{"compound": "SbAs3Se6", "space_group": "P1", "method": "r2SCAN+D4", "total magnetic moment per atom [μ_B/atom]": 0.00}
{"compound": "Ba4CoO5", "space_group": "P4/nmm", "method": "r²SCAN", "maximum atomic magnetic moment μ_max [μB]": 2.37, "magnetisation μ_0M [T]": 0.00}
{"compound": "Li11BiO8", "space_group": "C2/m", "method": "r²SCAN", "total magnetic moment per atom [μ_B/atom]": 0.00}
{"compound": "beta-brass (CuZn)", "space_group": "Pm-3m", "method": "r²SCAN", "total magnetic moment per atom [μ_B/atom]": 0.00}
{"compound": "CrFe2GaGe2", "space_group": "Cmmm", "method": "r²SCAN", "maximum atomic magnetic moment μ_max [μB]": 2.22, "magnetisation μ_0M [T]": 0.00, "absolute spin polarisation at the Fermi level [%]": 0.0, "magnetic energy difference ΔE = E_other − E_FM (lowest-energy other order) [meV per magnetic atom]": -12}
{"compound": "Cs2TlBiF6", "space_group": "Fm-3m", "method": "r²SCAN", "calculated density [g/cm3]": 5.61, "energy above the convex hull of competing phases [meV/atom]": 26, "atomisation energy per atom [eV atom⁻¹]": 3.69}
{"compound": "RhOsO4", "space_group": "Cmmm", "method": "r²SCAN", "total magnetic moment per atom [μ_B/atom]": 0.00}
{"compound": "EuIn4", "space_group": "C2/m", "method": "r²SCAN", "total magnetic moment per atom [μ_B/atom]": 0.00}
{"compound": "LiAg2PS4", "space_group": "I-42m", "method": "r²SCAN", "calculated density [g/cm3]": 3.73, "energy above the convex hull of competing phases [meV/atom]": 14, "atomisation energy per atom [eV atom⁻¹]": 3.33}
{"compound": "LiCN", "space_group": "Pmmn", "method": "HSE", "calculated band gap E_g [eV]": 5.82}
{"compound": "Ba2Mn2NiSb4", "space_group": "P4mm", "method": "r²SCAN", "calculated density [g/cm3]": 6.29, "atomisation energy per atom [eV atom⁻¹]": 3.53, "DOS at the Fermi level [per eV per atom]": 0.305}
{"compound": "Ba4As3", "space_group": "I-43d", "method": "r2SCAN+rVV10", "maximum atomic magnetic moment μ_max [μB]": 0.08, "magnetisation μ_0M [T]": 0.02, "absolute spin polarisation at the Fermi level [%]": 20}
{"compound": "ordered Sn0.5Ge2.5As2", "space_group": "C2/m", "method": "r²SCAN", "E_form [eV atom⁻¹]": 0.01}
{"compound": "CuZn(OH)2F2", "space_group": "Fdd2", "method": "a test of r2SCAN+rVV10's magnetic order (no splitting calculated)", "HSE06 mean altermagnetic band splitting [eV]": 0.000}
{"compound": "AgTe3I", "space_group": "Pmna", "method": "HSE", "calculated smallest direct gap [eV]": 1.55}
{"compound": "CsCu2F7", "space_group": "Cmmm", "method": "r²SCAN", "volume [A^3/atom]": 14.3}